Computed values

At the LDA level, the (110) surface of FePtCu2 (P4mm) (5.7 Å film) shows a net spin moment of 0.80 μ_B/atom.
At the PBEsol level, a (0001) slab of intermetallic Co3Pd (~8 Å thick) shows a net spin moment of 1.41 μ_B/atom.